At the DD-PBE0 on HSE06 geometries level, a defect pair of a Sn substitutional on Hf and a S substitutional on O in monoclinic HfO$_2$ (charge +1, spin 1/2, on the O site with 3 Hf at a mean 2.08 Å, about C1 symmetry, nucleus: Hf with 7 O at 2.05 to 2.31 Å and 1 S at 2.88 Å, 2.88 Å from the atom with the most spin) (remark: this charge is never the stable one; the isotropic part lacks core polarization) shows a ¹⁷⁷Hf isotropic hyperfine parameter a$_{iso}$ of -11.7 MHz and a dipolar ¹⁷⁷Hf hyperfine coupling constant T (A∥ = a$_{iso}$ + 2T) of 0.38 MHz.